Simulation summary

At the r2SCAN ΔSCF on r2SCAN+rVV10 geometries level, an O atom (in C3H11AlNO3; bonded to 2 O) of the adsorbed product of the step O-AlH2(NMe3)* + O3 → O-AlH(NMe3)(OOOH)* (earlier: AlH3(NMe3) binds at O-H and loses H as H2) on silanol-terminated SiO₂ (α-cristobalite, (101) face) with 4.9 single ≡Si–OH sites per nm² (at a coverage of 0.61/nm²) (remark: not checked against measurements; the product may have lower forms) shows an initial-state part of the O 1s shift (relative to O bonded to 2 O in gaseous O3) of -3.83 eV. At the r2SCAN ΔSCF level, substitutional Re on the Ti site in tetragonal strontium titanium oxide (I4/mcm) (charge +3, atom: O with 1 Re at 1.87 Å, 1 Ti at 2.13 Å and 4 Sr at 2.75 to 2.93 Å, 1.9 Å from the defect) (remark: such values missed their lab check) shows an initial-state term of ΔEB(O 1s) (defective minus perfect crystal, same site) of 1.23 eV.